{"compound": "Ti4SiN2", "space_group": "Cmcm", "method": "r²SCAN", "ρ [g/cm^3]": 4.86, "E_compound − E_competing phases [meV per atom]": 49, "atomization energy per atom [eV/atom]": 6.14, "N(EF) [per eV per atom]": 0.51}
{"compound": "NiZnCuO3", "space_group": "Cm", "method": "r2SCAN+U", "ρ [g/cm^3]": 6.24, "E_compound − E_competing phases [meV per atom]": 82, "N(EF) [per eV per atom]": 0.17}
{"compound": "SrHfS3", "space_group": "C2/m", "method": "r2SCAN+rVV10", "ρ [g/cm^3]": 4.98, "atomization energy per atom [eV/atom]": 5.52}
{"compound": "ZrCu3O4", "space_group": "P-1", "method": "r²SCAN", "ρ [g/cm^3]": 6.32, "E_compound − E_competing phases [meV per atom]": 165, "atomization energy per atom [eV/atom]": 5.22}
{"compound": "MoIn2O5", "space_group": "P1", "method": "r2SCAN+U", "ρ [g/cm^3]": 6.75, "E_compound − E_competing phases [meV per atom]": 76}
{"compound": "Al2Mo3C", "space_group": "P4_132", "method": "r²SCAN", "ρ [g/cm^3]": 7.30, "E_compound − E_competing phases [meV per atom]": 61, "atomization energy per atom [eV/atom]": 5.48, "N(EF) [per eV per atom]": 0.61}
{"compound": "IrPt2O6", "space_group": "P2_1/c", "method": "r²SCAN", "ρ [g/cm^3]": 11.68, "E_compound − E_competing phases [meV per atom]": 16, "atomization energy per atom [eV/atom]": 4.67, "N(EF) [per eV per atom]": 0.09}
{"compound": "Zn3BaO4", "space_group": "P2_1", "method": "r²SCAN", "ρ [g/cm^3]": 5.87, "E_compound − E_competing phases [meV per atom]": 63, "atomization energy per atom [eV/atom]": 4.11}